Formula  Space group  System  Method  Remark  ΔE$_{sub}$ [eV]
dithallium tritelluride  C2/m  Br replacing Te (Br$_{Te}$) (4-fold site), 1/18 substitution  r2SCAN  doubtful  -0.7